Calculated properties

[LAK on r²SCAN geometries] amorphous mixed oxide of indium, gallium and zinc in the atomic proportions 1:1:4, Zn atom (bonded to 5 O at 2.06 to 2.18 Å), defect-free, quenched sample 2 (remark: such values missed their lab check; a learned potential made the glass): quadrupole coupling C_Q of ⁶⁷Zn = -6.6 MHz